Calculated properties

paired La_Hf and V_O at the 180° DW on (110) in o-Hf$_{0.5}$Zr$_{0.5}$O$_{2}$ (Pca2_1), tetragonal pattern of opposite sign on the two sides, aligned polar layers, cation types alternating layer by layer along c, two-site defect carrying charge +1 at (0, 0, 0) and (0.25, -0.25, -0.25) in the high-symmetry nonpolar cell, 3-coordinate O position, 1 defect per 74 Å² of DW; LDA on r2SCAN+rVV10 geometries (remark: not checked against measurements; the defect changes its form as the wall passes; uncorrected for its images' field, which can attract the wall); unsigned energy difference of the defect between the two domains 0.252 eV
Al_Hf–V_O at the head-to-tail 90° (011) DW in o-HfO$_{2}$ (Pca21), a twin that exchanges b and c, by the operation (a,c,b), charge +1, defect at (0.5, 0, 0.5) and (0.25, -0.25, 0.75) of the non-polar parent's cell, 3-fold O site, one defect per 74 Å² of wall; PBEsol on r2SCAN+rVV10 geometries (remark: not checked against measurements; the periodic cell distorts the wall's potential step; uncorrected for its images' field, which can attract the wall); unsigned energy difference of the defect between the two domains 0.894 eV